B3LYP-D4/C-PCM gives the second transition state in the aqueous cleavage of the B-O bond of B(OH)2-OSi(OH)3 (a cluster model of borosilicate glass) by H2SO4 (3 further explicit waters, etchant at 1 mol/L, its parts already together, associative path; at this point: 2 H transfers) a d(B–O) for the bond to the leaving group of 1.535 Å and a modulus of the imaginary frequency ω_i of 408 cm^-1. B3LYP-D4/C-PCM predicts that the intermediate in the aqueous cleavage of the B-O bond of [BF2(OH)-OH]⁻ by HF (3 further explicit waters, etchant at 1 mol/L, dissociative path; at this point: with the bond broken and nothing in its place) has a d(B–O) for the bond to the leaving group of 2.501 Å. ωB97X-D3(BJ) gives gaseous B(O)H (name: hydridooxoboron) a d(B–O) of 1.200 Å, a d(B–H) of 1.173 Å and a θ_H-B-O of 180 degrees. ωB97X-D3(BJ) gives gaseous BOF⁻ (doublet, anion of: fluorooxoboron) (remark: the ion is at best metastable) a d(B–O) of 1.259 Å, a d(B–F) of 1.391 Å and a θ_F-B-O of 133 degrees. B3LYP-D4/C-PCM gives the second transition state in the aqueous cleavage of the B-O bond of B(OH)2-OSi(OH)3 (a cluster model of borosilicate glass) by water (helped by acetic acid) (3 further explicit waters, etchant at 1 mol/L, associative path; at this point: 2 H transfers) a d(B–O) for the bond to the leaving group of 1.559 Å and a modulus of the imaginary frequency ω_i of 840 cm^-1. B3LYP-D4/C-PCM gives the second intermediate in the aqueous cleavage of the B-O bond of B(OH)2-OSi(OH)3 (a cluster model of borosilicate glass) by HF (3 further explicit waters, etchant at 1 mol/L, associative path; at this point: adduct) a d(B–O) for the bond to the leaving group of 1.572 Å, a length of the new B-F bond of 1.416 Å and an angle between the newly formed bond and the leaving-group bond of 104 degrees. B3LYP-D4/C-PCM predicts that the third transition state in the aqueous cleavage of the B-O bond of B(OH)2-OB(OH)2 (a cluster model of B2O3) by acid hydrolysis with H3O⁺ (3 further explicit waters, etchant at 1 mol/L, associative path; at this point: B-O breaks and H transfer) has a d(B–O) for the bond to the leaving group of 1.915 Å and a modulus of the imaginary frequency ω_i of 188 cm^-1. PBE0-D3(BJ) predicts that gaseous [B(OiPr)3]2 has a B-L bond length (L bound through O) of 1.366 Å, an IAO charge on the central B of 0.65 e, an atoms-in-molecules (AIM) charge of the central B atom of 2.38 e and an intramolecular distance between the two central atoms of 3.625 Å. B3LYP-D4/C-PCM gives the intermediate in the aqueous cleavage of the B-O bond of [B(OH)2F-OSiH3]⁻ (a cluster model of borosilicate glass) by acid hydrolysis with H3O⁺ (3 further explicit waters, etchant at 1 mol/L, dissociative path; at this point: with the bond broken and nothing in its place) a d(B–O) for the bond to the leaving group of 4.072 Å. B3LYP-D4/C-PCM gives the second transition state in the aqueous cleavage of the B-O bond of B(OH)2-OSi(OH)3 (a cluster model of borosilicate glass) by water (helped by H3PO4) (3 further explicit waters, etchant at 1 mol/L, associative path; at this point: 2 H transfers) a d(B–O) for the bond to the leaving group of 1.615 Å and a modulus of the imaginary frequency ω_i of 473 cm^-1. B3LYP-D4/C-PCM predicts that the second intermediate in the aqueous cleavage of the B-O bond of B(OH)2-OSi(OH)3 (a cluster model of borosilicate glass) by NH3 (3 further explicit waters, etchant at 1 mol/L, associative path; at this point: adduct) has a d(B–O) for the bond to the leaving group of 1.573 Å, a length of the new B-N bond of 1.602 Å and an angle between the newly formed bond and the leaving-group bond of 104 degrees. ωB97X-D3(BJ) gives the reactant complex of the gas-phase ligand exchange Ir(acac)(CO)2 + BCl3 → IrCl(CO)2 + BCl2OC(CH3)(CHC(CH3)(O)) (singlet; acac: acetylacetonate) a boron–oxygen distance for the bond that the reaction forms of 1.55 Å and a bond order (Mayer) of the B–O bond formed on going from reactants to products of 0.66. B3LYP-D4/C-PCM gives the second transition state in the aqueous cleavage of the B-O bond of B(OH)F-OSi(OH)3 (a cluster model of borosilicate glass) by H3PO4 (3 further explicit waters, etchant at 1 mol/L, associative path; at this point: 2 H transfers) a d(B–O) for the bond to the leaving group of 1.500 Å and a modulus of the imaginary frequency ω_i of 224 cm^-1. ωB97X-D3(BJ) predicts that an intermediate formed when Hf(CH3O)4 undergoes gas-phase ligand exchange with BH3 to yield HfH(CH3O)3 and BH2OCH3 (singlet, both breaking and forming bonds present) has a boron–oxygen distance for the bond that the reaction forms of 1.52 Å and a bond order (Mayer) of the B–O bond formed on going from reactants to products of 0.78. ωB97X-D3(BJ) predicts that an intermediate formed when Nb(CH3O)5 undergoes gas-phase ligand exchange with BH3 to yield NbH(CH3O)4 and BH2OCH3 (singlet, both breaking and forming bonds present) has a boron–oxygen distance for the bond that the reaction forms of 1.53 Å and a bond order (Mayer) of the B–O bond formed on going from reactants to products of 0.68. ωB97X-D3(BJ) predicts that the transition state of the gas-phase ligand exchange Rh(acac)3 + BH3 → RhH(acac)2 + BH2OC(CH3)(CHC(CH3)(O)) (singlet path, step 2 of 2; acac: acetylacetonate) has a boron–oxygen distance for the bond that the reaction forms of 1.37 Å and a bond order (Mayer) of the B–O bond formed on going from reactants to products of 1.21. B3LYP-D4/C-PCM predicts that the second transition state in the aqueous cleavage of the B-O bond of [B(OH)3-OSiH3]⁻ (a cluster model of borosilicate glass) by acid hydrolysis with H3O⁺ (3 further explicit waters, etchant at 1 mol/L, dissociative path; at this point: B-O forms) has a d(B–O) for the bond to the leaving group of 3.786 Å, a modulus of the imaginary frequency ω_i of 235 cm^-1, a r(B–O, forming) of 2.020 Å and an entering group–reaction centre–leaving group angle of 45 degrees. B3LYP-D4/C-PCM predicts that the first transition state in the aqueous cleavage of the B-O bond of [B(OH)F2-OSiH3]⁻ (a cluster model of borosilicate glass) by acid hydrolysis with H3O⁺ (3 further explicit waters, etchant at 1 mol/L, dissociative path; at this point: B-O breaks) has a d(B–O) for the bond to the leaving group of 2.143 Å and a modulus of the imaginary frequency ω_i of 99 cm^-1. B3LYP-D4/C-PCM predicts that the second transition state in the aqueous cleavage of the B-O bond of B(OH)F-OSi(OH)3 (a cluster model of borosilicate glass) by water (helped by H3PO4) (3 further explicit waters, etchant at 1 mol/L, associative path; at this point: H transfer) has a d(B–O) for the bond to the leaving group of 1.462 Å and a modulus of the imaginary frequency ω_i of 272 cm^-1. ωB97X-D3(BJ) gives gaseous B(OEt)2⁺ (singlet, cation of: diethoxoboron) a B(center)–O(ligand) distance of 1.257 Å and an O–B–O angle of 175 degrees. ωB97X-D3(BJ) gives gaseous B(OiPr)⁺ (doublet, cation of: isopropoxoboron) a d(B–O) of 1.210 Å. B3LYP-D4/C-PCM gives the first transition state in the aqueous cleavage of the B-O bond of B(OH)2-OSi(OH)3 (a cluster model of borosilicate glass) by water (helped by NH4⁺) (3 further explicit waters, etchant at 1 mol/L, associative path; at this point: B-O forms) a d(B–O) for the bond to the leaving group of 1.395 Å, a modulus of the imaginary frequency ω_i of 228 cm^-1, a r(B–O, forming) of 2.011 Å and an entering group–reaction centre–leaving group angle of 101 degrees. B3LYP-D4/C-PCM predicts that the first intermediate in the aqueous cleavage of the B-O bond of B(OH)2-OSi(OH)3 (a cluster model of borosilicate glass) by NH3 (3 further explicit waters, etchant at 1 mol/L, associative path; at this point: adduct) has a d(B–O) for the bond to the leaving group of 1.450 Å, a length of the new B-N bond of 1.624 Å and an angle between the newly formed bond and the leaving-group bond of 107 degrees. B3LYP-D4/C-PCM gives the first intermediate in the aqueous cleavage of the B-O bond of B(OH)F-OSi(OH)3 (a cluster model of borosilicate glass) by H3PO4 (3 further explicit waters, etchant at 1 mol/L, associative path; at this point: adduct) a d(B–O) for the bond to the leaving group of 1.425 Å.